crystal	space group	case	method	remark	result
DyCuPb	F-43m	-	PBEsol+SOC	-	density of states within about 0.2 eV of the Fermi energy 2.587 states/eV per atom; largest local magnetic moment (spin contribution) 4.562 μ_B; maximum absolute site-resolved orbital moment m_orb 3.084 μ_B
eta-AuSn4	Ccce	+1.8% shear strain between [001] and [100]	revTPSS	-	density of states within about 0.2 eV of the Fermi energy 0.447 states/eV per atom
AgCu3Ga3	I4mm	lattice fixed to that of AgCu3Al3	DFT-r2SCAN	doubtful	density of states within about 0.2 eV of the Fermi energy 0.267 states/eV per atom
TaPt2Al5	I4/mmm	-	DFT-PBEsol	-	density of states within about 0.2 eV of the Fermi energy 0.297 states/eV per atom; G_VRH 75.88 GPa; polycrystalline Young's modulus (Hill) 194.8 GPa; single-crystal elastic constant C11 245.3 GPa; single-crystal elastic constant C12 107.5 GPa; single-crystal elastic constant C13 117.6 GPa
CoIr2In3	P-3m1	lattice fixed to that of CoNi2In3	DFT-r2SCAN	-	density of states within about 0.2 eV of the Fermi energy 0.346 states/eV per atom; spin polarisation in the vicinity of the Fermi level 27.28 %; largest local magnetic moment (spin contribution) 1.432 μ_B
Ru4Co2PtNi	Amm2	-	N12	-	density of states within about 0.2 eV of the Fermi energy 1.394 states/eV per atom; spin polarisation in the vicinity of the Fermi level -1.53 %; largest local magnetic moment (spin contribution) 1.152 μ_B
PdAg6	R-3m	-	DFT-PBEsol	-	density of states within about 0.2 eV of the Fermi energy 0.274 states/eV per atom
Nb3Si2	P4/mbm	-3% biaxial strain parallel to (110)	SCAN	-	density of states within about 0.2 eV of the Fermi energy 0.641 states/eV per atom; elastic strain energy 36.34 meV per atom; mean biaxial stress (tension positive) -12.34 GPa